crystal, symmetry, theory, formation energy from the elements [eV/atom]
PdPtS2, I4_122, DFT (LDA), -0.5
ZrHfSe2Te2, P2/m, HSE06+D3(BJ), -1.3
RbCd4P2Sb, R-3m, DFT-r2SCAN, -0.3
SnSi4C5, Imm2, DFT-PBEsol, 0.0